Computed values

[HSE] Ba2PrOsO6 [C2/m] (remark: 4f levels left out): theoretical VBM–CBM gap = 2.03 eV
[Boltzmann equation in r²SCAN+rVV10] ZrS2 [P-3m1]: coherence fraction κC/(κP + κC) at 300 K from r2SCAN BTE calculations = 1.00 %, max-to-min anisotropy ratio of the phonon thermal conductivity at 300 K from r²SCAN BTE calculations = 4.83, minimum over directions of the lattice thermal conductivity κl at 300 K from r2SCAN Boltzmann transport = 3.46 W/m-K, mean ratio of phonon line width to phonon frequency at 300 K (DFT-BTE, r2SCAN) = 3.80 %, average lattice thermal conductivity at 300 K from the Boltzmann transport equation with r2SCAN = 12.29 W/m-K; vs experiment: thermal conductivity 2.22 W/(m K)
[r²SCAN+D4] AlGeTe [R-3m]: phononic thermal conductivity κph parallel to the crystallographic a axis at 300 K from the BTE at the r2SCAN level = 29.09 W/m-K, b-axis κl at T = 300 K obtained by solving the BTE with the r²SCAN functional = 29.09 W/m-K, κL,c(300 K) from DFT (r2SCAN) + phonon BTE = 1.73 W/m-K, four-phonon contribution to the total scattering rate of heat-carrying phonons at 300 K (BTE, r2SCAN) = 9.5 %, phonon mean free path at 50% cumulative lattice thermal conductivity at 300 K (BTE, r2SCAN) = 111.3 nm, average lattice thermal conductivity κL at 300 K without isotope scattering (Boltzmann transport equation, r2SCAN) = 22.61 W/m-K
[r²SCAN] La3ZnSi3 [Cmcm], (021) surface plane: work function Φ = 2.55 eV